The reaction WCl5 → WCl4* + Cl* on a-Al2O3 with an OH site density of 7.2 sites/nm² (1.11 nm² cell) was studied in rev-vdW-DF2//r²SCAN+rVV10 (remark: r2SCAN+rVV10 missed its lab check on barriers; a higher saddle may lie on the way; an unconfirmed saddle; includes a surface proton's move; one patch of a glass that a learned potential made; other bonds change too; the adsorbed molecule has a nearly broken bond; the slab has a lower form), where its activation barrier from the adsorbed state equals 0.50 eV.
The reaction Si-O + NH3 → Si-NH2 + H-O of one molecule with one Si-O bond in F-doped silicon oxide (SiOF) with 7 at.% F (amorphous Si36F8O68 model) (at one 1.61 Å bond picked for a low transition state, with the attacked Si bonded to 1 F and 3 O, and the leaving O to 2 Si at an angle of 135° to the bond) was studied in r²SCAN+rVV10 (remark: barely checked against measurements; the glass is a bond-switching model; other bonds change too; probably about 0.2 eV too low, to judge by coupled cluster on molecules; includes the molecule's move from another atom, where it may react more easily), where its transition-state energy above the molecule's lowest state beside the bond equals 1.11 eV.
Within RPBE//r²SCAN+rVV10, the reaction O-H* + GaMe3 → O-GaMe2* + CH4 (first ligand exchange) on amorphous SiO2 with 4.1 OH per nm² (1.45 nm² cell) (remark: r2SCAN+rVV10 missed its lab check on barriers; one patch of a glass that a learned potential made) is found to have an activation energy from the adsorbed state of 0.54 eV, an ETS relative to the separated reactants of 0.60 eV, an E(TS) − E(adsorbed products) of 1.74 eV and an overall ΔE‡ including the desorption step (greatest rise from any state to any that follows it) of 0.60 eV.
The reaction BCl3(g) + H* → BCl2* + HCl(g) (exchange with a surface group; the two bonds swap partners) at a surface Si atom that is rebonded to a step on stepped H-covered Si(001)-(2×1) with SB steps of the rebonded type (4.73 nm² cell) was studied in r²SCAN+rVV10 (remark: not checked against measurements), where its activation energy from the adsorbed state equals 1.39 eV, its transition state energy with respect to the isolated reactants equals 1.10 eV, its reverse activation barrier measured from the adsorbed final state equals 0.67 eV and its Ea,overall incl. desorption (largest energy increase from any state to a later one) equals 1.39 eV.
The etch step (*Ge)(*Si)(*SiCl)GeCl + HCl(g) → (*Si)(*SiCl)GeCl2 + *GeH (HCl breaking the Ge-Ge back bond) on Si0.5Ge0.5(100)(2×1) with two Cl per dimer (one on each atom) (at the Ge that starts bonded to Cl at 2.16, Si at 2.40, Si at 2.47 and Ge at 2.44 Å, whose 2.44 Å bond breaks, 1.22 nm² cell) was studied in HSE06-D3(BJ)//r²SCAN+rVV10 with a ωB97M-V cluster correction (remark: r2SCAN+rVV10 missed its lab check on barriers; a lower path may exist; one random arrangement of the alloy), where its activation energy from the adsorbed state equals 2.25 eV, its barrier height relative to the separated reactants equals 2.10 eV, its activation energy of the reverse reaction equals 1.50 eV and its overall forward barrier (maximum energy rise between any two states in reaction order) equals 2.25 eV.
The reaction thiophene → C4H3S* + H* (by C-H scission, with the H going to the surface's N) on pristine (100) surface of TiN (1.16 nm² cell) was studied in optB88-vdW//r²SCAN+rVV10 (remark: r2SCAN+rVV10 missed its lab check on barriers; its electronic state is in doubt), where its activation barrier from the adsorbed state equals 1.53 eV and its TS energy relative to separated reactants equals 0.47 eV.
The reaction SiH2Cl* → SiH2* + Cl* (decomposition of an adsorbed fragment; the group's Cl moves to a surface Ge atom that is bonded to its site, and its Si atom bonds to a surface Ge atom that is bonded to its site) at neighbouring atoms of two dimers in one row (Ge-SiH2Cl and Ge-Cl) on otherwise clean Ge(001)-(2×1) surface (2.56 nm² cell) was studied in RPBE//r²SCAN+rVV10 (remark: r2SCAN+rVV10 missed its lab check on barriers), where its Ea equals 0.71 eV and its reverse reaction barrier equals 0.28 eV.
Within ωB97M-V//r²SCAN+rVV10, the reaction C5H7O2* + H* → Hacac at a full inhibitor layer of acetylacetone (enol) (bound by Hacac + NH2* → C5H7O2* + NH3; 3.4 per nm²) on amorphous Si3N4 with 4.3 NH2 and 4.3 NH per nm² (1.16 nm² cell) (remark: r2SCAN+rVV10 missed its lab check on layers' densities and losses; a higher saddle may lie on the way; from a constrained structure, not a true saddle; its edge-sharing tetrahedra may be unusually reactive; one patch of a glass that a learned potential made; the slab has a lower form) is found to have an Ea of 4.45 eV.
Within optB88-vdW//r²SCAN+rVV10, the reaction Mo(PhEt)2 → C16H19Mo* + H* (by C-H scission; Mo(PhEt)2 = bis(ethylbenzene)molybdenum) at a full inhibitor layer of (dimethylamino)trimethylsilane (bound by SiMe3(NMe2) → SiC5H14N* + ½ H2; 2.0 per nm²), less one molecule per cell, on bare W(110) (1.48 nm² cell) (remark: not checked against measurements) is found to have an activation barrier from the adsorbed state of 0.08 eV.
Within rev-vdW-DF2//r²SCAN+rVV10, the reaction C2H3O2* → C2H3O* + O* at a full inhibitor layer of acetic acid (bound by AcOH → C2H3O2* + ½ H2; 7.6 per nm²) on bare Ru(0001) (1.57 nm² cell) (remark: r2SCAN+rVV10 missed its lab check on layers' densities and losses; other bonds change too) is found to have an Ea of 2.71 eV.
Within rev-vdW-DF2 on r²SCAN+rVV10 geometries, the reaction Hf-N + H2O → Hf-OH + H-N of one molecule with one Hf-N bond in amorphous Hf2Si2O5N2 network (at one 2.08 Å bond picked for a low transition state and for a low product, with the attacked Hf bonded to 3 N and 2 O, and the leaving N to 1 Si and 2 Hf at angles of 97° and 117° to the bond) (remark: barely checked against measurements; a learned potential made the glass; other bonds change too; probably about 0.2 eV too low, to judge by coupled cluster on molecules; the search is unsure in glasses with a metal; includes the molecule's move from another atom, where it may react more easily; the attacked bond doesn't fully break) is found to have a transition-state energy above the molecule's lowest state beside the bond of 0.12 eV.
The reaction Si-H* + aniline → Si-NHPh* + H2 on 4H-SiC(0001), with one H on each top Si atom (0.98 nm² cell) was studied in rev-vdW-DF2//r²SCAN+rVV10 (remark: r2SCAN+rVV10 missed its lab check on barriers; on the hexagonally stacked one of this polytype's two terraces), where its activation barrier from the adsorbed state equals 2.02 eV and its TS energy relative to separated reactants equals 1.59 eV.